Computed values

r²SCAN+rVV10 with HSE06 band edges predicts that AgAlTe2(110) (I-42d) with a GaSb(110) (F-43m) overlayer (remark: not checked against measurements) has a VBO (film relative to the substrate) of 0.87 eV and a CBO (film relative to the substrate) of -0.48 eV.
r²SCAN+rVV10 gives F-43m CuBr(110) on P-4m2 Ga2AsP(100) [zincblende (110)] (remark: not checked against measurements) a VBO (film relative to the substrate) of 0.29 eV and a CBO (film relative to the substrate) of -0.24 eV.
r²SCAN+rVV10 with HSE06 band edges predicts that CrN(100) (Fm-3m) with an AlGaAs2(100) (P-4m2) [zincblende (110)] overlayer has a VBO (film relative to the substrate) of 0.59 eV and a CBO (film relative to the substrate) of 0.73 eV.
r²SCAN+rVV10 with HSE06 band edges gives SnO(001) (P4/nmm) with a Bi4Ge3O12(100) (I-43d) overlayer a VBO (film relative to the substrate) of -3.06 eV.